compound & symmetry & system & functional & remark & result \\
\hline
Ti at the coincidence interface of Mo(110) with TiN(001) & - & one solute atom per 0.84 nm², matched at 12:10 surface cells, rotated by 26.2°, TiN strained by -1.9% and -4.1% & DFT (r2SCAN) & this method missed its lab check; an idealized interface, with no sites tried inside the TiN; the fracture surfaces are metastable & change in ideal work of separation per segregant atom, Rice-Wang thermodynamic model, segregant on the Mo fracture surface (negative if embrittling) -0.12 eV; ΔW_sep (solute on the Mo fracture surface) -0.02 J m-2 \\
Cu substituting for Al at the coincidence interface of Al-terminated θ-CuAl2(001) with TiN(001) & - & substituting for Al 1.7 Å from the interface plane, one antisite atom per 0.72 nm², matched at 1:4 surface cells, rotated by 0°, TiN strained by 0.3% and 0.3% & DFT (r2SCAN) & not checked against measurements; an idealized interface, with no sites tried inside the TiN; the antisite atom relaxes over 1 Å off that site & bulk-to-segregation-site energy difference for the solute, substitutional in bulk CuAl₂ as reference (negative = exothermic segregation) -0.38 eV \\
cubic SrTiO₃ & Pm3̄m, No. 221 & interstitial Zn atom (Znᵢ) & DD-RSH-CAM + a hydrogenic model with r2SCAN's band mass & a lower state may be missing; this method missed its lab check & (2+/+) CTL above the VBM 4.27 eV; (2+/+) CTL below the CBM 0.00 eV; (+/0) CTL above the VBM 4.27 eV; (+/0) CTL below the CBM 0.00 eV \\
substitutional Gd_Hf defect at the (010) 180° domain wall of Pca2_1 HfO₂ & - & with the tetragonal pattern reversed and the polar layers in register, which is locally Pbca, charge -1, defect at (0, 0, 0) of the non-polar parent's cell, one defect per 53 Å² of wall & r2SCAN on r2SCAN+rVV10 geometries & not checked against measurements; uncorrected for its images' field, which can attract the wall & defect–domain-wall binding energy (positive = attractive) 0.054 eV; defect energy offset between the two domains, magnitude 0.001 eV \\
O at the Σ9 (221)[1-10] symmetric tilt grain boundary in bcc Mo & - & one solute atom per 0.89 nm² & DFT-PBEsol & only its sign in r2SCAN was checked against measurements & Rice-Wang embrittlement energy per solute atom, signed negative for embrittlers and positive for cohesion enhancers, solute not redistributed after cleavage -0.94 eV \\
Pca2₁ Hf₀.₅Zr₀.₅O₂ with 6.25% Gd on cation sites, compensated by vacancies on 1.56% of O sites & - & (001) film at -1% biaxial strain, one quasi-random Hf15Zr15Gd2O63 cell, lowest unconstrained path found for polarization reversal in 32 formula units & r2SCAN+rVV10 & 4f levels left out & cell volume per cation at the saddle point 33.60 Å³; calculated energy band gap (at the transition state) 4.06 eV \\
isolated slab with 6 metal-atom layers built from bulk ferroelectric Pca21 HfO₂ in the (001) orientation & - & polar axis c, 1×2 cell, with 2 × (OH⁻ added on the positive face and H⁺ added on the negative face), doped with 2 Nd for Hf and 1 O vacancy per 52 Å² cell, dopants in the outermost cation layer at the polarization's negative face & r2SCAN+rVV10 & not checked against measurements; sensitive to the arrangement of H & Δ[E_vac(+P face) − E_vac(−P face)] on doping 0.29 eV \\
(2×1)-reconstructed Ge(100) surface with each dimer atom capped by a single H & - & band of the skeletal bend at N bonded to two C and Ge (mixed with the Ge-N stretch of N bonded to two C and Ge; skeletal bend at Ge bonded to three Ge and N; one mode per cell) at the reacting site after the step Ge-H* + SiMe3(NMe2) → Ge-NMe2* + SiHMe3, 1.3 nm² cell & r2SCAN+rVV10 & the product may have lower forms & harmonic frequency 358 cm⁻¹; harmonic frequency ω of the deuterated analog (D for H) 312 cm⁻¹ \\
surface reaction HCN* → CN* + H* on the Al-terminated γ-TiAl(110) surface & - & - & optB88-vdW//rev-vdW-DF2 & the same calculation in rev-vdW-DF2 missed its lab check & transition-state energy relative to the adsorbed reactant 1.01 eV; E_TS relative to the gas-phase reactant -1.52 eV \\
Si0.5Ge0.5(100), with OH on each dimer's Si and H on its Ge, on alternate sides of the row & - & band of the Ge-H stretch of GeH bonded to three Si (one mode per cell), 1.2 nm² cell & r2SCAN+rVV10 & one random arrangement of the alloy & d_avg of the bonds involved in the stretching mode 1.544 angstrom; bond-parallel Cartesian force constant k_∥ between the two bonded atoms 14.6 eV/Å² \\
a-InGaZnO (In:Ga:Zn = 3:1:1) & - & O atom (bonded to 1 In and 3 Zn at 1.92 to 2.22 Å), defect-free, quenched sample 2 & r2SCAN with semicore states & such values missed their lab check; a learned potential made the glass & ¹⁷O quadrupole coupling constant (C_Q) 1.40 MHz \\
initially bare MgO(100), after replacing 2.8 O per nm² by 2 Br each & - & 1.41 nm² cell & r2SCAN+rVV10 & a rebuilt layer, which a real surface needn't reach & mean net atomic charge (Bader) before modification, surface Mg that gains 1 added Br neighbours 1.74 e; Q_Bader (mean, after modification) of surface Mg bonded to 1 added Br 1.73 e; d_bb(Mg–O), mean over intact back bonds, before modification, surface Mg bonded to 1 added Br 2.095 angstrom; average backbond length to O after the modification for surface Mg bound to 1 of the added Br (intact backbonds only) 2.083 angstrom \\
zinc-blende InP & F-43m & interstitial P, charge +1, atom: In with 3 P at 2.45 to 2.48 Å, part of the defect & r2SCAN ΔSCF & such values missed their lab check, which had only other elements; one k-point can split like atoms by about 0.3 eV & In 3d binding energy shift with respect to the pristine bulk 0.60 eV; initial-state contribution to the In 3d core-level shift relative to the perfect crystal 0.67 eV; final-state contribution to the In 3d core-level shift relative to the perfect crystal -0.07 eV \\
CHC adsorbed on PtSi(011) with Si termination (axes b < a < c) & - & 1.58 nm² cell & optB88-vdW//rev-vdW-DF2 & not checked against measurements & mean formation energy per adsorbate at 0.6 per nm², against CH₄(g) and H₂(g) 3.41 eV; mean formation energy per adsorbate at 2.5 per nm², against CH₄(g) and H₂(g) 3.41 eV; mean formation energy per adsorbate at 5.1 per nm², against CH₄(g) and H₂(g) 3.40 eV; mean formation energy per adsorbate at 6.3 per nm², against CH₄(g) and H₂(g) 3.59 eV \\
sulfur–rubidium neutral-atom pair in isolation & - & lowest electronic state found & scalar-relativistic r2SCAN & - & ε_HOMO(R = 1.8 Å) -3.20 eV; ε_HOMO(R = 2 Å) -4.21 eV; ε_HOMO(R = 2.2 Å) -4.61 eV; ε_HOMO(R = 2.4 Å) -4.31 eV \\
uncovered Ru(0001) surface & - & etch step CH3Cl(g) → CH3 (on 3 Ru) + Cl (on 3 Ru) (CH3Cl breaking its C-Cl bond), 1.01 nm² cell & transition-state theory on rev-vdW-DF2//r2SCAN+rVV10 & not checked against measurements & log10 of the gas-surface reaction rate per open site in s⁻¹ at 1 Torr and 25 °C, gas phase as the initial state 2.8; log10 of the gas-surface reaction rate per open site in s⁻¹ at 1 Torr and 250 °C, gas phase as the initial state 2.4; log10 of the gas-surface reaction rate per open site in s⁻¹ at 1 Torr and 600 °C, gas phase as the initial state 2.4; log10 k (k in s⁻¹) at 25 °C, starting from the adsorbed state 3.2; log10 k (k in s⁻¹) at 250 °C, starting from the adsorbed state 7.0; log10 k (k in s⁻¹) at 600 °C, starting from the adsorbed state 9.0 \\